Calculated properties

Within PBEsol, Pd2Au3AgIn3 [P-62m] (remark: doubtful) is found to have an average DOS within approximately ±0.2 eV of the Fermi level of 0.332 states/eV per atom.

HfZr4In [Cmmm] was studied in HSE06, where its lowest zone-center optical phonon frequency (negative if imaginary) equals 101.0 cm-1.

Na2TlPO4 [I-42m] was studied in HSE06, where its electron band mass equals 0.66 m_0.

Within r2SCAN, Ge2Si3 [Imma] is found to have a hole conductivity effective mass (directional harmonic mean) of 0.172 m_0.